Computed values

reduced-density amorphous InGaZnO₄ (ρ = 5.53 g cm⁻³), O atom (bonded to 2 Ga and 1 Zn; 2.72 Å from the defect) at interstitial H (charge +1; as a hydroxyl; nearest metals Zn at 2.5 Å, Ga at 2.7 Å, In at 2.8 Å, Zn at 2.9 Å and Zn at 3.0 Å) / LAK on r2SCAN geometries (remark: such values missed their lab check; a learned potential made the glass) / nuclear quadrupole coupling constant C_Q of ¹⁷O 5.18 MHz